Computed values

Calculations on a sheet of TaSnTe4 (+3% biaxial strain in its plane) with PET-OMAD-S (machine-learned potential) yield an energy relative to the unstrained cell of 11.97 meV/atom and a mean in-plane stress, positive in tension of 1.338 N/m.